DFT (PBEsol) predicts that a neutral O interstitial in Sc6InN7 (R-3) (28-atom cell, from the pure elements) has an E_f of 1.0 eV.
HSE06 hybrid DFT predicts that Cs₂CaSe₂ (#15) has a calculated largest energy gap near the Fermi level of 3.217 eV and a calculated E_LUMO − E_HOMO of 3.217 eV.
DFT (PBEsol) predicts that a (11-20)-oriented surface of Rb₄KH₅ (#166) (4.1 Å slab) has an ionisation energy of 3.3 eV.
r2SCAN meta-GGA predicts that a (10-10)-oriented surface of MoNi₅ (#189) (7.5 Å slab) has a ⟨d_NN⟩ of 2.425 angstrom, a z_max − z_min of the slab's atomic positions of 6.222 angstrom and a minimum nearest-neighbour distance of 2.381 angstrom.
MACE-MPA-0+D3(BJ) (machine-learned potential) gives scandium orthotantalate (ScTaO₄) (#10) a V/N of 13 A^3/atom.
DFT (PBEsol) gives a (100)-oriented surface of CaNiSiGe₂ (#107) (8.4 Å slab) a surface energy γ of 1.0 J/m^2.
vdW-DF-cx gives a (100)-oriented surface of Nb₂W₂Mo₃ (#12) (9.9 Å slab) (remark: doubtful: it includes the strain energy of another functional's geometry) a surface energy γ of 3.6 J/m^2.
HSE06+D3 predicts that Bi6Se4S2Te3 (Cm) has a mean Se–neighbor distance (3 nearest neighbors) of 2.850 angstrom and a mean S–neighbor distance (3 nearest neighbors) of 2.740 angstrom.